Simulation summary

| Crystal | Symmetry | System | Theory | Result |
|---|---|---|---|---|
| In₄GaAlN₆ | P3 | [11-20], [1-100] shear strain component = +3% | CHGNet 0.3.0 (machine-learned potential) | energy relative to the unstrained cell 1.458 meV/atom; shear stress 1.098 GPa |
| ordered WSe₁.₅Te₀.₅ | R3m | - | r²SCAN+rVV10 | energy of formation -0.5 eV/atom |
| inverse Heusler Mn2CoGe | F-43m | - | LDA | volume 11 Å³/atom |
| Cu₂ZnPbS₄ | P-42m | - | r2SCAN | density of states within about 0.2 eV of the Fermi level 0.237 states/eV per atom |